Simulation summary

Formula  System  Theory  Remark  Result
amorphous In-Ga mixed oxide with a molar In-to-Ga ratio of 1:2  O atom (bonded to 3 Ga; 3.84 Å from the defect) at interstitial H (charge -1; as a hydroxyl; nearest metals Ga at 2.5 Å, Ga at 2.6 Å, In at 2.6 Å, Ga at 2.8 Å and In at 2.8 Å)  r²SCAN  such values missed their lab check; a learned potential made the glass; metals trap two of the electrons, and in HSE06 such forms are almost never as stable as charge +1; includes a lasting rearrangement of the glass  C_Q (e²qQ/h) of ¹⁷O 4.80 MHz; EFG asymmetry parameter η 0.29
amorphous In-Ga oxide (In:Ga = 1:5)  O atom (bonded to 2 In and 1 Ga; 2.88 Å from the defect) at an O vacancy holding one H (charge -1; as H on metal; the missing O was bonded to 3 Ga; nearest metals Ga at 1.8 Å, Ga at 1.8 Å, Ga at 2.0 Å, Ga at 3.3 Å and Ga at 3.6 Å)  HSE06 on r²SCAN geometries  such values missed their lab check; a learned potential made the glass; metals trap two of the electrons, and in HSE06 such forms are almost never as stable as charge +1  C_Q (e²qQ/h) of ¹⁷O 4.56 MHz
a-InGaZnO (In:Ga:Zn = 2:3:1)  O atom (bonded to 2 Ga and 1 Zn; 3.19 Å from the defect) at an O vacancy (charge +2; the missing O was bonded to 2 Ga and 1 Zn; nearest metals Ga at 1.7 Å, Ga at 2.3 Å, Zn at 2.5 Å, Ga at 3.4 Å and Zn at 3.7 Å)  r²SCAN  such values missed their lab check; a learned potential made the glass; includes a lasting rearrangement of the glass  C_Q (e²qQ/h) of ¹⁷O 5.83 MHz; EFG asymmetry parameter η 0.78
amorphous Ga-Zn mixed oxide with a molar Ga-to-Zn ratio of 2:1  O atom (bonded to 2 Ga and 2 Zn; 3.77 Å from the defect) at an O vacancy (charge +2; the missing O was bonded to 2 Ga and 1 Zn; nearest metals Zn at 1.9 Å, Ga at 1.9 Å, Ga at 3.0 Å, Zn at 3.3 Å and Ga at 3.5 Å)  HSE06 on r²SCAN geometries  such values missed their lab check; a learned potential made the glass  C_Q (e²qQ/h) of ¹⁷O -2.45 MHz